{"compound": "Si7C", "space_group": "Amm2", "system": "-2% biaxial strain in the (010) plane", "method": "GGA-PBEsol", "remark": "doubtful", "phonon-limited resistivity at 300 K [μΩ cm]": 54.0}
{"compound": "ScAl5N6", "space_group": "P3m1, trigonal", "system": "-3% (0001) biaxial strain", "method": "GGA-PBEsol", "volume [Å³/atom]": 10.6}
{"compound": "ordered Sn0.1Ge0.3Si0.6", "space_group": "R3m, rhombohedral", "system": "-1.2% (0001) biaxial strain", "method": "r2SCAN+SOC", "energy relative to the unstrained cell [meV/atom]": 3.985, "mean in-plane stress, positive in tension [GPa]": -2.411}
{"compound": "LaCuAl2Ga", "space_group": "I4mm, tetragonal", "method": "r²SCAN", "remark": "without LO-TO splitting", "top optical phonon [cm-1]": 290}
{"compound": "SrCa2LaRh", "space_group": "P4/mmm, tetragonal", "system": "in the unit cell of SrCa2LaNi", "method": "r2SCAN+rVV10", "calculated band gap [eV]": 0.00}
{"compound": "Co2NiIn2", "space_group": "R3m, rhombohedral", "system": "in the unit cell of Co2NiAl2", "method": "GGA-PBEsol", "density of states within about 0.2 eV of the Fermi level [states/eV per atom]": 1.135, "spin polarisation near the Fermi level [%]": -58.39, "largest spin moment on one atom [μB]": 0.852}
{"compound": "VCo3Al2", "space_group": "P4/mmm, tetragonal", "system": "+2.4% axial strain in the [001] direction", "method": "GGA-PBEsol", "lattice constant a [Å]": 2.792, "lattice constant c [Å]": 8.828, "density [g/cm³]": 6.800, "mean distance to the nearest neighbour [Å]": 2.450, "shortest distance from Co to its first shell of neighbours [Å]": 2.449, "longest distance from Co to its first shell of neighbours [Å]": 2.964}
{"compound": "TaTi3Ge2", "space_group": "I4mm, tetragonal", "method": "r²SCAN", "energy of formation [eV/atom]": -0.56}
{"compound": "ordered Ge0.625Si0.375", "space_group": "Cm, monoclinic", "method": "HSE", "calculated smallest direct gap [eV]": 1.306}
{"compound": "ordered Hf0.5Ti0.5Al", "space_group": "P4/mmm, tetragonal", "method": "PET-MAD-S 1.6 (machine-learned potential)", "bulk modulus [GPa]": 115}
{"compound": "RhGeO4", "space_group": "Cmmm", "method": "r²SCAN", "lattice constant a [Å]": 6.314, "lattice constant b [Å]": 6.325, "lattice constant c [Å]": 2.980, "density [g/cm³]": 6.685, "mean distance to the nearest neighbour [Å]": 1.903, "shortest distance from Rh to its first shell of neighbours [Å]": 1.960}
{"compound": "Ni2Zn2Ge", "space_group": "P-3m1", "method": "r²SCAN", "resistivity times mean free path, ρλ (along c) [10⁻¹⁶ Ω m²]": 12.37}
{"compound": "Nb3Se2", "space_group": "R-3m", "method": "BEEF-vdW", "density of states within about 0.2 eV of the Fermi level [states/eV per atom]": 0.860}
{"compound": "K2CoO2F", "space_group": "P-3m1, trigonal", "method": "BEEF-vdW", "energy of formation [eV/atom]": -1.62}
{"compound": "CaMg5P4", "space_group": "P-3m1, trigonal", "method": "HSE", "volume [Å³/atom]": 20.4}
{"compound": "AuCu2VSe4", "space_group": "P-42m", "method": "GGA-PBEsol", "bulk modulus [GPa]": 39}